Calculated properties

formula; space group; case; theory; remark; result
cubic RuSi (ruthenium silicide); Pm-3m; potassium diffusing by the vacancy mechanism, substitutional on the Ru site, paired with a Ru vacancy, chemical potentials limited by the elemental phases or spontaneous vacancy formation, competing compounds neglected; optB86b-vdW on r2SCAN geometries; "the same calculation in r2SCAN missed its lab check; may not be converged with the cell's size; an upper bound; diffusion in real samples may be far faster"; "diffusion activation energy at the equilibrium vacancy concentration under Ru-rich conditions 4.07 eV; diffusion activation energy at the equilibrium vacancy concentration under Si-rich conditions 3.47 eV"
amorphous In-Ga-Zn oxide (In:Ga:Zn = 3:2:1); -; "O atom (bonded to 2 In and 1 Ga; 2.62 Å from the defect) at interstitial H (charge -1; as a hydroxyl; nearest metals Ga at 2.3 Å, In at 2.5 Å, Ga at 2.5 Å, In at 2.6 Å and In at 2.9 Å)"; LAK on r2SCAN geometries; "such values missed their lab check; a learned potential made the glass; metals trap two of the electrons, and in HSE06 such forms are almost never as stable as charge +1; includes a lasting rearrangement of the glass"; oxygen-17 quadrupolar coupling C_Q 4.42 MHz
vitreous GeSe; -; reaction Ge-Ge + HCl → Ge-Cl + H-Ge of one molecule with one Ge-Ge bond, one 2.6 Å site chosen for a low transition-state energy, attacked Ge having 3 Se and 1 Ge nearest neighbours, leaving Ge having 2 Se and 1 Ge, at angles of 92° and 93° to the bond; PBE0-D3(BJ) on r2SCAN+rVV10 geometries; "a learned potential made the glass; the highest of 2 saddles; the attacked bond doesn't fully break"; calculated supercell bandgap at the Γ point in the transition state 2.06 eV
OH-terminated α-cristobalite SiO2(101) with 4.9 single Si-OH groups per nm²; -; gain peak (mostly the O-H stretch of OH bonded to Si) in the infrared difference spectrum (after less before, reacting groups only, field normal to the surface, 20 cm-1 line width) of the step Ru(chd)(CO)3 → Ru(chd)(CO)2* + CO (chd = 1,3-cyclohexadiene), supercell cross-section 1.6 nm²; r2SCAN+rVV10; "not checked against measurements; the product may have lower forms"; IR intensity gain per cell, expressed as a single line of equal peak height 13 km/mol
cubic Si; Fd-3m; interstitial Cu at the Frank partial of vacancy type, Burgers vector 1/3⟨111⟩, line along ⟨110⟩, fault plane (111), core structure: 5/7 ring, with every atom fourfold, one defect per 15.4 Å of line; r2SCAN meta-GGA; this method missed its lab check; "defect–dislocation interaction energy, attraction counted as positive, Fermi energy 0.15 eV above the valence band edge 0.52 eV; defect–dislocation interaction energy, attraction counted as positive, Fermi energy 0.54 eV above the valence band edge 0.71 eV"
nitrogen dangling bond with two Si back-bond neighbors near the interface between nitrided SiO2 and Si(001); -; 1.9 Å into the amorphous SiO2 from interface 2, total charge +1, reaction: N-H → bare N + H on a nearby anion; r2SCAN meta-GGA; "one path at one site in one model; a carrier stays in the bands, so the reacting atoms have another charge; not checked against measurements"; "Ea (forward) 3.13 eV; backward barrier 0.65 eV; ΔE = E_final − E_initial 2.48 eV"
C-for-Si substitution in the near-interface region of the SiO2/4H-SiC(11-20) stack; -; 2.1 Å from interface 2 in a-SiO2, coordinated by 4 O; TASK; "one site in one model; the same calculation in HSE06 missed its lab check"; Fermi level above the 4H-SiC VBM at which charge states +1 and 0 have equal formation energy 1.17 eV
gaseous Si(GeH3)(NMe2)2; -; name: bis(dimethylamido)(germyl)silicon; ωB97M-V//ωB97X-D3(BJ); not checked against measurements; EA_ad 1.45 eV
amorphous InZnO_x (In/Zn = 1/1); -; Zn atom (bonded to 4 O at 1.93 to 2.05 Å), defect-free quenched configuration #6; LAK on r2SCAN geometries; "such values missed their lab check; a learned potential made the glass"; ⁶⁷Zn quadrupolar coupling constant C_Q 18.0 MHz
cubic Y2O3; Ia-3; Ge on Y's site next to Si on Y's site, charge -2, on the Y site with 6 O at 2.25 to 2.33 Å, atom: Ge with 2 O at 1.95 to 1.97 Å and 1 Si at 2.58 Å, part of the defect; PBEsol ΔSCF on r2SCAN geometries; such values missed their lab check; Ge 2p core-level binding energy shift relative to substitutional Ge on the Y site in charge state +1 -2.65 eV
gas-phase abstraction Sb(N(CH3)2)3 + H → Sb(CH3NCH2)(N(CH3)2)2 + H2; -; -; ωB97X-D3(BJ); -; "Hirshfeld charge of Sb in the first product 0.47 e; newly formed H–H bond length in the second product 0.76 Å; H–H Mayer bond order (newly formed bond, second product) 1.00"
initially clean ZrN(100) after adsorption of 7.2 I atoms per nm²; -; 0.84 nm^2 surface supercell; r2SCAN+rVV10; -; "mean Bader charge before modification of surface Zr bonded to 1 I of the added atoms 1.99 e; mean net atomic charge (Bader) after modification, surface Zr with 1 added I neighbors 2.15 e; initial mean bond distance to back-bonded N neighbors, intact bonds, for surface Zr that takes up 1 added I 2.268 Å; mean d(Zr–N) of intact back bonds, post-modification, surface Zr with 1 added I 2.293 Å"
ZrO2 with the monoclinic P21/c structure, Ba acceptors on 6.25% of the cation sublattice, O-site vacancies (3.12%) providing charge compensation; -; polar-phase (111) in-plane lattice, ε∥ = -2%, this phase in its lowest-energy epitaxial orientation, single quasirandom Zr30Ba2O62 supercell; DFT-LDA; not checked against measurements; film energy relative to the polar orthorhombic phase (Pca2_1) film 41.2 meV per formula unit
freestanding Hf0.5Zr0.5O2 membrane with (110) faces and 6 cation layers, derived from the tetragonal P42/nmc polymorph; -; hkl for a 3.6 × 3.6 × 5.2 Å cell, Hf/Zr planes alternating, 1 × (O → 2 Cl) per face per 26 Å²; r2SCAN+rVV10; "not checked against measurements; the film left that phase as it relaxed, and what it became depends on the search"; "effective coordination number CN_eff for cation plane 1, starting from the termination with the higher vacuum level 5.3; effective coordination number CN_eff for cation plane 2, starting from the termination with the higher vacuum level 6.6; effective coordination number CN_eff for cation plane 3, starting from the termination with the higher vacuum level 6.6; effective coordination number CN_eff for cation plane 4, starting from the termination with the higher vacuum level 6.6; effective coordination number CN_eff for cation plane 5, starting from the termination with the higher vacuum level 6.5; effective coordination number CN_eff for cation plane 6, starting from the termination with the higher vacuum level 5.4"
substitutional W on an Ga site with added H near the amorphous Al2O3/amorphous InGaZnO4 interface; -; at a depth of 2.6 Å in amorphous InGaZnO4 from interface 2; r2SCAN meta-GGA; "one site in one model; includes a wider rearrangement of the stack; an unsure charge correction; its depth differs with its charge; not checked against measurements"; passivation reaction energy referenced to H2 molecules, with the Fermi level at mid-gap of amorphous InGaZnO4 (negative = exothermic) -1.74 eV
H3PO4-mediated Si–N bond cleavage in the Si(NH2)2(OH)-NHSiH3 cluster model of SiN_x in water; -; 1 M etchant, no further explicit water, associative path; DLPNO-CCSD(T)/CBS//B3LYP-D4 plus ωB97M-V/SMD solvation; "this method missed its lab check; the change with temperature is unreliable; probably overstates the barrier, as another protonated group would leave first; ωB97M-V's Si-N barriers are far below those from measured etch rates"; "log10 of the reaction rate per bond in 1/s from the Eyring equation at 80 °C with 1 M etchant 6.2; log10 of the reaction rate per bond in 1/s from the Eyring equation at 160 °C with 1 M etchant 7.6"